Q: What does r2SCAN give for Hf3Mo2Pd in Cmmm?
A: The average volume per atom is 18.0 Å^3/atom.

Q: What does r2SCAN+rVV10 shifted to the HSE06 gap give for Cs2Sn2O3 in Pnma?
A: The absorption threshold for vertical transitions at α = 1 μm⁻¹ is 3.48 eV, the calculated absorption onset relative to the band gap is 0.07 eV, the absorption threshold for vertical transitions at α = 10 μm⁻¹ is 3.83 eV, the α at 589 nm (direct transitions only) is 0.00 per μm and the ideal solar cell efficiency η (thickness L = 0.5 μm, direct absorption) is 1.3 %.

Task: estimate the r2SCAN result for SrMg2Ni2 in I4/mmm.
Answer: reflectance at 450 nm 65 %, reflectance at 550 nm 63 %, reflectance at 633 nm 63 % and reflectance at 650 nm 63 %

Q: What does r2SCAN+U give for LiCeO2 in P2_1/c?
A: The me* (DOS) is 2.5 m_0, the Nc at 300 K is 9.8e+19 per cm³, the spacing of the two lowest conduction bands in the spin channel of the CBM is 0.00 eV, the opposite-spin CB edge relative to the overall CB minimum is 0.30 eV, the mh* is 42 m_0 and the density of states effective mass of holes is 25 m_0.

Q: What does r2SCAN give for Y3Pt2Sn3 in P-62m?
A: The σ_abs/V for a small spherical nanoparticle in water at λ = 400–700 nm is 17 μm²/μm³ and the σ_abs/V for a small spherical nanoparticle in water at λ = 700–1350 nm is 4.9 μm²/μm³.

Q: What does r2SCAN give for FePd4Au3 in P4/mmm?
A: The NN Fe–Pd separation is 2.72 Å and the NN Pd–Au separation is 2.72 Å.

Q: What does r2SCAN+rVV10 shifted to the HSE06 gap give for SrSb2O4 in C2/m?
A: The absorption threshold for vertical transitions at α = 1 μm⁻¹ is 4.25 eV, the calculated absorption onset relative to the band gap is 0.29 eV, the absorption threshold for vertical transitions at α = 10 μm⁻¹ is 4.41 eV, the α at 589 nm (direct transitions only) is 0.00 per μm and the ideal solar cell efficiency η (thickness L = 0.5 μm, direct absorption) is 0.0 %.

Task: estimate the r2SCAN result for TaRuRh2 in P4/mmm.
Answer: interband part of Im ε(ω) at a photon energy of 3 eV 31 and interband part of Im ε(ω) at a photon energy of 5 eV 12

Q: What does r2SCAN give for Na2Ge3P3 in C2/m?
A: The mean Bader atomic volume of sodium is 10.4 Å^3, the mean Bader atomic volume of germanium is 21.6 Å^3 and the mean Bader atomic volume of phosphorus is 31.7 Å^3.

Q: What does r2SCAN+rVV10 give for NiFeTe2 in P-4m2?
A: The bare plasma frequency ωpl is 2.32 eV, the vF,rms is 2.46 ×10⁵ m/s, the bulk resistivity × electron mean free path is 23.8 ×10⁻¹⁶ Ω m², the lowest Drude plasma frequency is 1.48 eV, the largest principal value of ωp is 2.65 eV and the ρ × λ (best axis) is 18.6 ×10⁻¹⁶ Ω m².

Task: estimate the r2SCAN result for Hf6N in P-31m.
Answer: average net Bader charge per Hf atom 0.33 e and average net Bader charge per N atom -2.00 e

Q: What does r2SCAN give for Sc6O5N in C2/m?
A: The bare plasma frequency ωpl is 5.17 eV, the vF,rms is 5.88 ×10⁵ m/s, the bulk resistivity × electron mean free path is 11.3 ×10⁻¹⁶ Ω m², the lowest Drude plasma frequency is 4.55 eV, the largest principal value of ωp is 5.62 eV and the ρ × λ (best axis) is 9.90 ×10⁻¹⁶ Ω m².

Q: What does r2SCAN+U+rVV10 give for Mn3TeO8 in C2/m?
A: The calculated smallest direct band-gap energy Eg,dir is 1.20 eV and the calculated SOC-corrected band gap is 0.98 eV.

Q: What does HSE06 give for Rb2GeBr4 in I4/mmm?
A: The calculated smallest direct band-gap energy Eg,dir is 1.55 eV and the calculated SOC-corrected band gap is 1.48 eV.

Task: estimate the r2SCAN result for TiPd12Ag3 in P4/mmm.
Answer: net spin moment 0.04 Bohr magnetons per atom

Task: estimate the r2SCAN result for SrCu2As2 in I4/mmm.
Answer: mean Bader atomic volume of strontium 18.3 Å^3, mean Bader atomic volume of copper 14.2 Å^3 and mean Bader atomic volume of arsenic 24.0 Å^3

Q: What does r2SCAN+rVV10 give for KCu2NbSe4 in Ama2?
A: The Nb NQCC (absolute value) is 21.3 MHz and the highest-frequency Nb NQR line is 3.55 MHz.

Q: What does r2SCAN+rVV10 give for La6GeSb2Te3 in C2/m?
A: The average volume per atom is 33.7 Å^3/atom.

Task: estimate the r2SCAN result for Ca2Cu3Ga5 in Ibam.
Answer: bare plasma frequency ωpl 5.21 eV, vF,rms 7.04 ×10⁵ m/s, bulk resistivity × electron mean free path 13.5 ×10⁻¹⁶ Ω m², lowest Drude plasma frequency 5.09 eV, largest principal value of ωp 5.38 eV and ρ × λ (best axis) 12.1 ×10⁻¹⁶ Ω m²

Task: estimate the r2SCAN+rVV10 result for Ba2IrN in P4/mmm.
Answer: 5p-projected electron count per Ba site in the occupied bands 5.9, Ba 5p-band center vs. EF (occupied states) -13.96 eV, 5d-projected electron count per Ir site in the occupied bands 7.8, Ir 5d-band center vs. EF (occupied states) -2.86 eV, 2p-projected electron count per N site in the occupied bands 4.2 and N 2p-band center vs. EF (occupied states) -4.79 eV

Q: What does r2SCAN+rVV10 give for C18H36I20N4 in P-1?
A: The electron effective mass is 0.44 m_0.

Task: estimate the r2SCAN result for SrAg2Zn2 in I4/mmm.
Answer: 4d-projected electron count per Ag site in the occupied bands 9.9, Ag 4d-band center vs. EF (occupied states) -5.19 eV, 3d-projected electron count per Zn site in the occupied bands 10 and Zn 3d-band center vs. EF (occupied states) -7.55 eV

Task: estimate the r2SCAN result for Zr3Mn3Ge2Si in P-62m.
Answer: bulk resistivity times mean free path along the axis where the product is largest 55.0 ×10⁻¹⁶ Ω m² and transport spin polarization 20 %

Task: estimate the r2SCAN result for GdTiGe in P4/nmm.
Answer: electric field gradient Vzz at Gd -5.10 ×10²¹ V/m², Gd quadrupolar asymmetry parameter ηQ 0.00, Gd NQCC (absolute value) 157 MHz, highest-frequency Gd NQR line 78.4 MHz, electric field gradient Vzz at Ti -0.62 ×10²¹ V/m² and Ti quadrupolar asymmetry parameter ηQ 0.12

Q: What does r2SCAN give for Ca3Ga2N4 in C2/m?
A: The formation energy per atom is -0.92 eV/atom.

Q: What does r2SCAN give for Ni3Pd3Ge2Si in P-62m?
A: The 4p-projected electron count per Ge site in the occupied bands is 2.9, the Ge 4p-band center vs. EF (occupied states) is -4.22 eV, the 3p-projected electron count per Si site in the occupied bands is 3.0 and the Si 3p-band center vs. EF (occupied states) is -4.61 eV.

Q: What does r2SCAN + SOC give for C12H8F2N2O2 in P-1?
A: The VB spin splitting is 0.00 meV, the valence-band spin-splitting constant is 0.00 eV Å, the spin splitting ΔCB is 0.00 meV and the SOC-induced spin-splitting parameter α (conduction band) is 0.00 eV Å.

Task: estimate the r2SCAN result for Zr2AgIn2 in C2/m.
Answer: mean Bader atomic volume of zirconium 18.5 Å^3, mean Bader atomic volume of silver 21.8 Å^3 and mean Bader atomic volume of indium 23.7 Å^3

Task: estimate the r2SCAN result for MgHfCoNi in F-43m.
Answer: bare plasma frequency ωpl 4.15 eV, vF,rms 4.93 ×10⁵ m/s and bulk resistivity × electron mean free path 14.7 ×10⁻¹⁶ Ω m²

Task: estimate the r2SCAN+rVV10 result for Na3I2Br in I4/mmm.
Answer: calculated smallest direct band-gap energy Eg,dir 4.45 eV and calculated SOC-corrected band gap 4.13 eV

Task: estimate the r2SCAN result for Ti6CN5 in C2/m.
Answer: bulk modulus 288 GPa

Q: What does r2SCAN give for BaHf(AsO4)2 in C2/m?
A: The me* (DOS) is 0.88 m_0, the Nc at 300 K is 2.1e+19 per cm³, the energy separation between the two lowest conduction bands is 0.79 eV, the mh* is 3.6 m_0, the density of states effective mass of holes is 6.2 m_0 and the effective valence band density of states (300 K) is 3.9e+20 per cm³.